{"compound": "W_4 supported on hydroxylated α-Al2O3 (0001) with 15.3 bridging OH/nm²", "system": "lowest flat-lying form", "method": "r2SCAN+rVV10", "remark": "the flat form isn't level", "shortest W-W distance within the cluster [Å]": 2.29, "shortest distance to a surface O atom [Å]": 2.38, "net Bader charge on the cluster [e]": 0.26, "net Hirshfeld spin moment on the cluster [μB]": 0.0, "adhesion energy against the free cluster frozen in this shape (positive if bound) [eV]": 2.55}
{"compound": "6-atom tungsten cluster adsorbed on θ-TaN(0001) whose next N sites are all filled by NH", "system": "lowest flat-lying form", "method": "GGA-PBEsol", "remark": "an idealized termination", "shortest W-W distance within the cluster [Å]": 2.26, "shortest distance to a surface N atom [Å]": 2.01, "net Bader charge on the cluster [e]": 2.05, "net Hirshfeld spin moment on the cluster [μB]": 1.5, "adhesion energy against the free cluster frozen in this shape (positive if bound) [eV]": 4.98}
{"compound": "W3 cluster adsorbed on clean alpha-MoO3(010)", "system": "lowest heaped or upright form", "method": "r2SCAN+rVV10", "remark": "may include a change of the surface itself; an atom lies within the surface", "shortest W-W distance within the cluster [Å]": 2.52, "shortest distance to a surface O atom [Å]": 1.87, "net Bader charge on the cluster [e]": 4.13, "net Hirshfeld spin moment on the cluster [μB]": 0.1, "adhesion energy against the free cluster frozen in this shape (positive if bound) [eV]": 13.80}
{"compound": "a 5-atom W cluster on monolayer h-BN", "system": "lowest flat-lying form", "method": "r2SCAN+rVV10", "shortest W-W distance within the cluster [Å]": 2.27, "shortest distance to a surface N atom [Å]": 2.14, "net Bader charge on the cluster [e]": 1.23, "net Hirshfeld spin moment on the cluster [μB]": 1.8, "adhesion energy against the free cluster frozen in this shape (positive if bound) [eV]": 3.22}
{"compound": "W_6 on clean Si(100)-p(2×2) with buckled dimers", "system": "lowest flat-lying form", "method": "r2SCAN+rVV10", "remark": "an atom lies within the surface; the flat form isn't level", "shortest W-W distance within the cluster [Å]": 2.35, "shortest distance to a surface Si atom [Å]": 2.42, "net Bader charge on the cluster [e]": 1.39, "net Hirshfeld spin moment on the cluster [μB]": 1.2, "adhesion energy against the free cluster frozen in this shape (positive if bound) [eV]": 18.02}
{"compound": "W_4 on bare β-Mo2N-type tetragonal W2N(001)", "system": "lowest flat-lying form", "method": "GGA-PBEsol", "remark": "the surface is metastable, as it has a lower form", "shortest W-W distance within the cluster [Å]": 2.54, "shortest distance to a surface N atom [Å]": 1.96, "net Bader charge on the cluster [e]": -0.01, "net Hirshfeld spin moment on the cluster [μB]": 0.0, "adhesion energy against the free cluster frozen in this shape (positive if bound) [eV]": 19.96}
{"compound": "cluster of 4 W atoms on the bare AlN(10-10) surface", "system": "lowest flat-lying form", "method": "r2SCAN+rVV10", "shortest W-W distance within the cluster [Å]": 2.38, "shortest distance to a surface N atom [Å]": 2.02, "net Bader charge on the cluster [e]": -0.33, "net Hirshfeld spin moment on the cluster [μB]": 0.3, "adhesion energy against the free cluster frozen in this shape (positive if bound) [eV]": 8.54}
{"compound": "cluster of 6 tungsten atoms on a bare (10-10)-oriented wurtzite ZnO substrate", "system": "lowest heaped or upright form", "method": "r2SCAN+rVV10", "shortest W-W distance within the cluster [Å]": 2.32, "shortest distance to a surface O atom [Å]": 2.00, "net Bader charge on the cluster [e]": 1.82, "net Hirshfeld spin moment on the cluster [μB]": 0.1, "adhesion energy against the free cluster frozen in this shape (positive if bound) [eV]": 10.47}
{"compound": "3-atom W cluster on TiN(111), with a full layer of O in the places of the next N, and H on one O in three", "system": "lowest flat-lying form", "method": "r2SCAN+rVV10", "remark": "an idealized termination; the flat form isn't level", "shortest W-W distance within the cluster [Å]": 2.27, "shortest distance to a surface O atom [Å]": 2.02, "net Bader charge on the cluster [e]": 0.84, "net Hirshfeld spin moment on the cluster [μB]": 0.8, "adhesion energy against the free cluster frozen in this shape (positive if bound) [eV]": 3.72}
{"compound": "W cluster with 2 atoms on Cu(100)", "system": "lowest flat-lying form", "method": "r2SCAN+rVV10", "shortest W-W distance within the cluster [Å]": 2.17, "shortest distance to a surface Cu atom [Å]": 2.50, "net Bader charge on the cluster [e]": 0.43, "net Hirshfeld spin moment on the cluster [μB]": 0.0, "adhesion energy against the free cluster frozen in this shape (positive if bound) [eV]": 6.34}
{"compound": "a 4-atom W cluster on α-cristobalite SiO2(101) with 4.9 Si-CH3 per nm²", "system": "lowest flat-lying form", "method": "r2SCAN+rVV10", "remark": "a lower flat form between the capping groups may have been missed; the flat form isn't level", "shortest W-W distance within the cluster [Å]": 2.26, "shortest distance to a surface H atom [Å]": 2.29, "net Bader charge on the cluster [e]": 0.10, "net Hirshfeld spin moment on the cluster [μB]": 0.0, "adhesion energy against the free cluster frozen in this shape (positive if bound) [eV]": 0.78}
{"compound": "a 4-atom W cluster on Rh(111)", "system": "lowest heaped or upright form", "method": "GGA-PBEsol", "shortest W-W distance within the cluster [Å]": 2.45, "shortest distance to a surface Rh atom [Å]": 2.44, "net Bader charge on the cluster [e]": 1.70, "net Hirshfeld spin moment on the cluster [μB]": 0.0, "adhesion energy against the free cluster frozen in this shape (positive if bound) [eV]": 14.32}
{"compound": "monolayer WSe2 with an adsorbed W_5 cluster", "system": "lowest heaped or upright form", "method": "r2SCAN+rVV10", "shortest W-W distance within the cluster [Å]": 2.33, "shortest distance to a surface Se atom [Å]": 2.54, "net Bader charge on the cluster [e]": 1.02, "net Hirshfeld spin moment on the cluster [μB]": 1.4, "adhesion energy against the free cluster frozen in this shape (positive if bound) [eV]": 3.54}
{"compound": "monolayer MoSe2 with an adsorbed W_4 cluster", "system": "lowest flat-lying form", "method": "r2SCAN+rVV10", "shortest W-W distance within the cluster [Å]": 2.32, "shortest distance to a surface Se atom [Å]": 2.51, "net Bader charge on the cluster [e]": 0.88, "net Hirshfeld spin moment on the cluster [μB]": 1.3, "adhesion energy against the free cluster frozen in this shape (positive if bound) [eV]": 3.38}
{"compound": "W cluster with 2 atoms on Ag(111)", "system": "lowest flat-lying form", "method": "r2SCAN+rVV10", "shortest W-W distance within the cluster [Å]": 2.13, "shortest distance to a surface Ag atom [Å]": 2.73, "net Bader charge on the cluster [e]": 0.41, "net Hirshfeld spin moment on the cluster [μB]": 0.0, "adhesion energy against the free cluster frozen in this shape (positive if bound) [eV]": 4.08}
{"compound": "adsorbed W cluster of size n = 3 on W(110)", "system": "lowest flat-lying form", "method": "r2SCAN+rVV10", "shortest W-W distance within the cluster [Å]": 2.61, "shortest distance to a surface W atom [Å]": 2.46, "net Bader charge on the cluster [e]": -0.48, "net Hirshfeld spin moment on the cluster [μB]": 0.0, "adhesion energy against the free cluster frozen in this shape (positive if bound) [eV]": 16.23}
{"compound": "2-atom W cluster on bare β-Mo2N(001)", "system": "lowest flat-lying form", "method": "GGA-PBEsol", "shortest W-W distance within the cluster [Å]": 2.47, "shortest distance to a surface N atom [Å]": 1.95, "net Bader charge on the cluster [e]": 0.11, "net Hirshfeld spin moment on the cluster [μB]": 0.5, "adhesion energy against the free cluster frozen in this shape (positive if bound) [eV]": 9.25}
{"compound": "W cluster with 2 atoms on Ir(111)", "system": "lowest flat-lying form", "method": "r2SCAN+rVV10", "shortest W-W distance within the cluster [Å]": 2.62, "shortest distance to a surface Ir atom [Å]": 2.32, "net Bader charge on the cluster [e]": 1.37, "net Hirshfeld spin moment on the cluster [μB]": 1.0, "adhesion energy against the free cluster frozen in this shape (positive if bound) [eV]": 10.47}
{"compound": "W_4 on β-Si3N4(10-10) (4.5 NH2 nm⁻² and 4.5 NH nm⁻²)", "system": "lowest flat-lying form", "method": "r2SCAN+rVV10", "remark": "the flat form isn't level", "shortest W-W distance within the cluster [Å]": 2.29, "shortest distance to a surface N atom [Å]": 2.26, "net Bader charge on the cluster [e]": 0.14, "net Hirshfeld spin moment on the cluster [μB]": 0.1, "adhesion energy against the free cluster frozen in this shape (positive if bound) [eV]": 4.23}
{"compound": "W_6 cluster on a 1T-HfS2 monolayer", "system": "lowest flat-lying form", "method": "r2SCAN+rVV10", "remark": "the flat form isn't level", "shortest W-W distance within the cluster [Å]": 2.26, "shortest distance to a surface S atom [Å]": 2.32, "net Bader charge on the cluster [e]": 2.21, "net Hirshfeld spin moment on the cluster [μB]": 0.2, "adhesion energy against the free cluster frozen in this shape (positive if bound) [eV]": 10.71}
{"compound": "cluster of 4 W atoms on the bare MgO(100) surface", "system": "lowest heaped or upright form", "method": "r2SCAN+rVV10", "shortest W-W distance within the cluster [Å]": 2.19, "shortest distance to a surface O atom [Å]": 2.07, "net Bader charge on the cluster [e]": -0.16, "net Hirshfeld spin moment on the cluster [μB]": 0.0, "adhesion energy against the free cluster frozen in this shape (positive if bound) [eV]": 3.99}
{"compound": "W3 cluster adsorbed on the clean (-111) surface of monoclinic HfO2", "system": "lowest flat-lying form", "method": "r2SCAN+rVV10", "remark": "the flat form isn't level", "shortest W-W distance within the cluster [Å]": 2.29, "shortest distance to a surface O atom [Å]": 2.00, "net Bader charge on the cluster [e]": 0.58, "net Hirshfeld spin moment on the cluster [μB]": 1.8, "adhesion energy against the free cluster frozen in this shape (positive if bound) [eV]": 6.53}
{"compound": "W_2 cluster on the bare CoSi2(111) surface, Si-Co-Si trilayer termination", "system": "lowest flat-lying form", "method": "r2SCAN+rVV10", "remark": "the flat form isn't level", "shortest W-W distance within the cluster [Å]": 2.41, "shortest distance to a surface Co atom [Å]": 2.28, "net Bader charge on the cluster [e]": 0.44, "net Hirshfeld spin moment on the cluster [μB]": 0.0, "adhesion energy against the free cluster frozen in this shape (positive if bound) [eV]": 9.94}